Task: estimate the GGA-PBEsol result for P substituting for Ir at the Σ5 (310)[001] symmetric tilt grain boundary in IrAl with the CsCl structure (solute coverage of one atom per 0.85 nm²) (remark: not checked against measurements; the solute relaxes over 1 Å off that site).
Answer: minimum segregation energy over all sites, relative to a substitutional site in bulk IrAl (negative if bound) -1.93 eV